First-principles data

ZrPtGe (P63mc), Ga substituting for Ge, 1 in 12 by HSEsol -> average DOS within approximately ±0.4 eV of the Fermi level 0.091 states/eV per atom
CV2 (P-3m1), rhenium substituting for vanadium, 1 in every 18 substituted by BEEF-vdW -> average DOS within approximately ±0.4 eV of the Fermi level 0.596 states/eV per atom
Sc4NS (C2/m), bromine substituting for sulfur, 1 in every 6 substituted by vdW-DF2 -> average DOS within approximately ±0.4 eV of the Fermi level 0.744 states/eV per atom
In2Te (P-3m1) by WC -> average DOS within approximately ±0.4 eV of the Fermi level 0.313 states/eV per atom
ordered Hf0.5Zr0.5V2 (F-43m) by optB88-vdW -> average DOS within approximately ±0.4 eV of the Fermi level 1.920 states/eV per atom
Ti2NbCo6Al3 (Pmm2), tantalum substituting for titanium (next to 4 Al and 8 Co), 1 in every 8 substituted by GAM -> average DOS within approximately ±0.4 eV of the Fermi level 0.845 states/eV per atom
Ti6AlAs2 (P31m), neutral As vacancy, 27-atom cell by r2SCAN-L -> average DOS within approximately ±0.4 eV of the Fermi level 0.850 states/eV per atom
MgAg5Zn (P4/mmm), neutral silver-site vacancy (12-fold site), 28-atom host supercell by r2SCAN -> average DOS within approximately ±0.4 eV of the Fermi level 0.307 states/eV per atom
Y6Co2Zn (Immm) by SG4 -> average DOS within approximately ±0.4 eV of the Fermi level 1.053 states/eV per atom
U3Fe2PtGa3 (P-6) by SOGGA -> average DOS within approximately ±0.4 eV of the Fermi level 1.561 states/eV per atom, spin polarisation of the electronic states near the Fermi level 32.64 %, maximum site-projected spin moment 1.048 Bohr magnetons
NiAl7 (Fm-3m), tin substituting for aluminum (next to 12 Al), 1 in every 28 substituted by LDA -> average DOS within approximately ±0.4 eV of the Fermi level 0.422 states/eV per atom
Ba2PtNi (R3m) by r2SCAN -> average DOS within approximately ±0.4 eV of the Fermi level 0.751 states/eV per atom, spin polarisation of the electronic states near the Fermi level -6.12 %, maximum site-projected spin moment 0.420 Bohr magnetons
Zr4Cu3AuAlGa3 (R3m) by r2SCAN+SOC -> average DOS within approximately ±0.4 eV of the Fermi level 0.169 states/eV per atom, E_mix (ref. Zr4Au4AlGa3 and Zr4Cu4AlGa3, both P-43m) 10.76 meV/atom
Ni3Sn-type Ti3In, sodium substituting for titanium, doped with 8.33% sodium by r2SCAN+rVV10 -> average DOS within approximately ±0.4 eV of the Fermi level 1.143 states/eV per atom
YRuGa5 (P4/mmm), cobalt substituting for ruthenium, 1 in every 4 substituted by r2SCAN-L -> average DOS within approximately ±0.4 eV of the Fermi level 0.328 states/eV per atom
TiSi2 (P3212), chromium substituting for silicon, 1 in every 18 substituted by HSE06 -> average DOS within approximately ±0.4 eV of the Fermi level 0.359 states/eV per atom
PuH3 (P63/mmc) by HSE06 (remark: not the ground state) -> average DOS within approximately ±0.4 eV of the Fermi level 0.009 states/eV per atom, maximum site-projected spin moment 4.168 Bohr magnetons
Pt12AgZn3 (P4/mmm), neutral silver on the zinc site (site 1 of 2), 32-atom host supercell by r2SCAN -> average DOS within approximately ±0.4 eV of the Fermi level 0.751 states/eV per atom
K2TaRuO6 (Fm-3m), niobium substituting for tantalum, 1 in every 4 substituted by PBEsol (remark: not the ground state; doubtful) -> average DOS within approximately ±0.4 eV of the Fermi level 0.409 states/eV per atom, spin polarisation of the electronic states near the Fermi level 14.76 %, total spin magnetic moment of the cell 5.252 Bohr magnetons, maximum site-projected spin moment 0.818 Bohr magnetons
TiMoAuAl (Pmmm), neutral He interstitial, 32-atom cell by r2SCAN -> average DOS within approximately ±0.4 eV of the Fermi level 0.519 states/eV per atom
Zr5S8 (R-3m), neutral zirconium-site vacancy (site 2 of 3), 26-atom host supercell by HSE06 -> average DOS within approximately ±0.4 eV of the Fermi level 0.189 states/eV per atom
HfZr3CN3 (P4mm) by LDA -> average DOS within approximately ±0.4 eV of the Fermi level 0.298 states/eV per atom
Pt3Cu4Pb (P-1) by vdW-DF-cx -> average DOS within approximately ±0.4 eV of the Fermi level 0.348 states/eV per atom
TiNi6Ge (P4/mmm), copper substituting for nickel (next to 8 Ni and 4 Ti), 1 in every 24 substituted by r2SCAN -> average DOS within approximately ±0.4 eV of the Fermi level 0.477 states/eV per atom